Calculated properties

a-InGaZnO₄ (cooling rate 3 K/ps), Ga atom (with a share of the trapped electrons; neighbours O at 1.85, 1.90 and 1.90 Å; nearest metal Zn at 2.71 Å; 1.59 Å from the defect) at an O vacancy (charge 0; the missing O was bonded to 1 In, 1 Ga and 1 Zn; nearest metals Ga at 1.6 Å, Zn at 1.6 Å, In at 1.9 Å, Ga at 3.5 Å and Ga at 3.6 Å) / r2SCAN (remark: a learned potential made the glass) / gain of s electrons in the atom's sphere (relative to the same atom without the defect): 0.07